DFT results

At the transition-state theory on optB88-vdW//r²SCAN+rVV10 (no better than guessing on published processes) level, the initial uptake of MoCl5 after the inhibitor CF3COOH (100 Pa; a layer with a one-molecule gap in each cell wherever it stays) on bare W(110) versus amorphous Si3N4 with 4.3 NH2 and 4.3 NH per nm² (precursor at 10 Pa) (remark: r2SCAN+rVV10 missed its lab check on sticking probabilities; first steps on ideal surfaces, not a film's selectivity; one patch of a glass that a learned potential made; the slab has a lower form; this approach missed its lab check on selectivity; uptake on Si3N4 is rough; uptake on W(110) is rough) shows a log10 of the uptake rate on W(110) over that on Si3N4 (250 °C) of 5.7 and a log10 of the uptake rate on W(110) over that on Si3N4 (400 °C) of 5.5.